Calculated properties

* CCCC surface species on an MoSi2(112) slab (tetragonal, Si-terminated): r2SCAN+rVV10//rev-vdW-DF2 (remark: the same calculation in rev-vdW-DF2 missed its lab check) formation energy relative to CH4(g) and H2(g) 7.87 eV
* OSiO adsorbed on the Ru(0001) surface: rev-vdW-DF2 (remark: this method missed its lab check) ΔE_f (vs. H2O(g), SiH4(g), H2(g)) -1.92 eV
* interstitial O in amorphous In-Ga-Zn oxide (In:Ga:Zn = 5:1:6), at a site where it rests at charge 0 as a peroxide ion, with O bonded to Zn at 2.00 Å, In at 2.18 Å, and O bonded to Zn at 2.05 Å, In at 2.20 Å, In at 2.34 Å, Fermi level at the conduction band minimum, against ½O2: DD-PBE0 (remark: a learned potential made the glass; not checked against measurements, and a related check on crystals missed; one site in one model) defect formation energy E^f[X^q] for q = 0 1.09 eV
* additional Si adatom on Mo(110) already carrying 14.3 Si atoms/nm², 1.12 nm² cell: RPBE//rev-vdW-DF2 (remark: the same calculation in rev-vdW-DF2 missed its lab check on clean surfaces; the surface itself rearranges; the layer rearranges into a higher form than its reference, and a lower one may exist) formation energy relative to SiH4(g) and H2(g) -0.02 eV, adsorption energy difference from the bare surface (positive if weaker) 0.87 eV